Simulation summary

HSE06+SOC predicts that hole transport in AgTaS3 (space group Cmcm) has a S at carrier concentration 1e+18 cm⁻³ and T = 300 K of 420 uV/K, a S at carrier concentration 1e+19 cm⁻³ and T = 300 K of 227 uV/K and a S at carrier concentration 1e+20 cm⁻³ and T = 300 K of 75 uV/K.

HSE06+SOC gives hole transport in SrTe2F10 (space group C2/c) a S at carrier concentration 1e+18 cm⁻³ and T = 300 K of 704 uV/K, a S at carrier concentration 1e+19 cm⁻³ and T = 300 K of 506 uV/K, a S at carrier concentration 1e+20 cm⁻³ and T = 300 K of 311 uV/K and a S at carrier concentration 1e+21 cm⁻³ and T = 300 K of 142 uV/K.

r2SCAN+SOC gives conduction-band electrons in anorthite (CAS2) (space group P-1) a S at carrier concentration 1e+18 cm⁻³ and T = 300 K of -398 uV/K, a S at carrier concentration 1e+19 cm⁻³ and T = 300 K of -207 uV/K and a S at carrier concentration 1e+20 cm⁻³ and T = 300 K of -64 uV/K.

HSE06+SOC gives electrons in SrRh2(P2O7)2 (space group P-1) a S at carrier concentration 1e+18 cm⁻³ and T = 300 K of -619 uV/K, a S at carrier concentration 1e+19 cm⁻³ and T = 300 K of -422 uV/K, a S at carrier concentration 1e+20 cm⁻³ and T = 300 K of -237 uV/K and a S at carrier concentration 1e+21 cm⁻³ and T = 300 K of -94 uV/K.